First-principles data

## LaPtAgSn2 (space group P4/nmm)
r2SCAN results
formation energy: -0.78 eV per atom

## Li8N2Po (space group I41md)
r2SCAN results
formation energy: -0.62 eV per atom

## Cs5NbO4F2 (space group Amm2)
r2SCAN+rVV10 results
formation energy: -2.56 eV per atom

## Cd3In2Se3S3 (space group R3)
r2SCAN+rVV10 results
formation energy: -0.71 eV per atom

## TaWMo2 (space group P4/mmm)
r2SCAN results
formation energy: -0.14 eV per atom

## MgAu3In (space group P21/m)
r2SCAN results
formation energy: -0.34 eV per atom

## Y2Zr4Ga3C3 (space group C2/c)
r2SCAN results
formation energy: -0.80 eV per atom

## BiNiUO6 (space group P-3)
r2SCAN+U results
formation energy: -2.04 eV per atom

## NiInTaSe3 (space group P21/m)
r2SCAN results
formation energy: -0.64 eV per atom

## NaSbTeO6 (space group P-31c)
r2SCAN results
formation energy: -1.47 eV per atom

## EuBiO2F (space group P21/m)
r2SCAN results
formation energy: -2.52 eV per atom

## Ce3PrPm2N6 (space group C2/m)
r2SCAN results
formation energy: -1.67 eV per atom

## TbZn3As3 (space group P63/mmc)
r2SCAN results
formation energy: -0.69 eV per atom

## NiIr3 (space group Imm2)
r2SCAN results
formation energy: 0.04 eV per atom

## CaLaPd5Sn2 (space group P4/mmm)
r2SCAN results
formation energy: -0.71 eV per atom

## La2Ag3 (space group I4/mmm)
r2SCAN results
formation energy: -0.24 eV per atom

## La7Al (space group Fm-3m)
r2SCAN results
formation energy: -0.06 eV per atom

## AgAu2Bi (space group P4/mmm)
r2SCAN results
formation energy: 0.08 eV per atom

## InTaO4 (space group Cmmm)
r2SCAN results
formation energy: -2.58 eV per atom

## MnAuAl (space group P4/mmm)
r2SCAN results
formation energy: -0.32 eV per atom

## CaMgNi2In4 (space group Amm2)
r2SCAN results
formation energy: -0.31 eV per atom

## SrCa2 (space group Cmcm)
r2SCAN results
formation energy: -0.01 eV per atom

## Ti5ZnSn3 (space group P63/mcm)
r2SCAN results
formation energy: -0.42 eV per atom

## TiCoNiIr (space group Pmmm)
r2SCAN results
formation energy: -0.51 eV per atom

## CsIn(HPO4)2 (space group P21/c)
r2SCAN results
formation energy: -2.11 eV per atom

## KAl3Ge2O9 (space group P63/mmc)
r2SCAN results
formation energy: -2.63 eV per atom

## C6H8N10O11 (space group P-1)
r2SCAN+rVV10 results
formation energy: -0.17 eV per atom

## Tl2TiO3 (space group Pnma)
r2SCAN results
formation energy: -2.08 eV per atom

## Sr5(BO3)3F (space group Pnma)
r2SCAN results
formation energy: -3.19 eV per atom

## SnPO4 (space group P21/c)
r2SCAN results
formation energy: -2.13 eV per atom

## MoMnNi2P4 (space group Pmm2)
r2SCAN results
formation energy: -0.53 eV per atom

## AgMoBrCl6 (space group P1)
r2SCAN+rVV10 results
formation energy: -0.81 eV per atom